Q: What does mBEEF give for In2MoWN6 (R3)?
A: The m_h* (harmonic average over directions) is 0.909 m_0 and the median of the optical transition energies is 4.185 eV.

Task: estimate the rVV10 result for C10H14N4NiO10 (P-1) (external pressure of 2 GPa) (remark: doubtful).
Answer: m_h* (harmonic average over directions) 7.638 m_0

Q: What does MS-PBEl give for Cs2H2Te (C2/c) (+2% equibiaxial strain in (010)) (remark: doubtful)?
A: The m_h* (harmonic average over directions) is 2.590 m_0.

Task: estimate the r2SCAN result for Zn4S2SeTe (P3m1) (+1% uniaxial strain along [0001]).
Answer: m_h* (harmonic average over directions) 0.324 m_0, E_strain 0.774 meV atom⁻¹ and applied uniaxial stress (σ > 0 for tension) 1.140 GPa

Task: estimate the PBEsol result for Li2SnGeO4 (Cm) (remark: doubtful).
Answer: m_h* (harmonic average over directions) 1.200 m_0

Q: What does HSE06+D3 give for N (nitrogen) (P63/mmc) (external pressure of 1.5 GPa) (remark: doubtful: two programs disagree under rev-vdW-DF2)?
A: The m_h* (harmonic average over directions) is 2.538 m_0.

Task: estimate the LDA result for MgZnPbCrO6 (R3).
Answer: m_h* (harmonic average over directions) 1.234 m_0

Task: estimate the r2SCAN result for ScAl4N5 (Immm).
Answer: m_h* (harmonic average over directions) 0.504 m_0 and median of the optical transition energies 9.018 eV

Task: estimate the optB88-vdW result for C3H12AlN (R3m) (remark: doubtful).
Answer: m_h* (harmonic average over directions) 3.679 m_0

Q: What does PBEsol+D3(BJ) give for CaBeNH (P3m1)?
A: The m_h* (harmonic average over directions) is 0.374 m_0.

Q: What does LDA give for Al2B4N3As3 (Amm2)?
A: The m_h* (harmonic average over directions) is 0.357 m_0.

Task: estimate the vdW-DF-C09 result for CBr3F3Si (C2/m) (remark: doubtful).
Answer: m_h* (harmonic average over directions) 2.173 m_0

Q: What does optB86b-vdW give for WPbO4 (P213)?
A: The m_h* (harmonic average over directions) is 4.356 m_0.

Q: What does vdW-DF-cx give for Y4S3O4 (Amm2) (external pressure of 3 GPa)?
A: The m_h* (harmonic average over directions) is 0.895 m_0.

Q: What does AM05 give for BaSrZr2O6 (Imm2) (under uniaxial strain of +2% in the [100] direction, other dimensions fixed) (remark: doubtful)?
A: The m_h* (harmonic average over directions) is 2.347 m_0.

Task: estimate the PBEsol+SOC result for Ca2Sr2SiGe (P-4m2) (remark: doubtful).
Answer: m_h* (harmonic average over directions) 0.532 m_0

Q: What does GLLB-SC give for rock-salt barium oxide (applied [001]–[110] shear of +1.5%) (remark: doubtful)?
A: The m_h* (harmonic average over directions) is 1.093 m_0.

Task: estimate the LDA result for C8H9NOS (P-1) (external pressure of 1.5 GPa) (remark: doubtful).
Answer: m_h* (harmonic average over directions) 2.621 m_0

Q: What does rMS-RPBEl give for RbSc2TlSe4 (P-6m2) (same cell size and shape as RbY2TlSe4)?
A: The m_h* (harmonic average over directions) is 0.757 m_0.

Task: estimate the rSCAN result for Rb2HfClBr5 (I4mm) (remark: doubtful).
Answer: m_h* (harmonic average over directions) 1.331 m_0

Q: What does HSE06 give for Rb2TaNbO6 (Imm2) (remark: doubtful)?
A: The m_h* (harmonic average over directions) is 1.602 m_0.

Task: estimate the revTPSS result for MgSn3O4 (P4mm) (external pressure of 0.5 GPa).
Answer: m_h* (harmonic average over directions) 0.868 m_0

Task: estimate the r2SCAN result for Ni3ZnO7 (R-3) (+2% equibiaxial strain in (0001)).
Answer: m_h* (harmonic average over directions) 5.290 m_0, E_strain 8.854 meV atom⁻¹ and mean biaxial stress (tension positive) 7.160 GPa

Q: What does r2SCAN+D3(BJ) give for C7H5As (Pc) (remark: doubtful)?
A: The m_h* (harmonic average over directions) is 1.701 m_0.

Q: What does LDA give for CsOsF6 (cesium hexafluoroosmate(V)) (R-3m) (remark: doubtful)?
A: The m_h* (harmonic average over directions) is 7.991 m_0.

Q: What does GLLB-SC give for PbGeSi4N8 (Pm) (remark: doubtful)?
A: The m_h* (harmonic average over directions) is 2.068 m_0.

Task: estimate the HSE06 result for SrCdS2O8 (R-3) (remark: doubtful).
Answer: m_h* (harmonic average over directions) 3.044 m_0

Q: What does r2SCAN give for baddeleyite (zirconia) (applied [010]–[100] shear of +3%) (remark: doubtful)?
A: The m_h* (harmonic average over directions) is 2.680 m_0.

Task: estimate the PBEsol result for Al2SSe2 (I41md) (-2.4% strain applied along the [110] axis).
Answer: m_h* (harmonic average over directions) 0.549 m_0, E_strain 0.358 meV atom⁻¹ and applied uniaxial stress (σ > 0 for tension) -0.169 GPa

Q: What does LDA give for ScAsO4 (scandium arsenate) (P21/c)?
A: The m_h* (harmonic average over directions) is 2.054 m_0.

Task: estimate the r2SCAN+rVV10 result for CBrN (P4/nmm).
Answer: m_h* (harmonic average over directions) 1.928 m_0

Q: What does PBEsol give for SrTiO3 (strontium titanate) (I4/m)?
A: The m_h* (harmonic average over directions) is 2.234 m_0.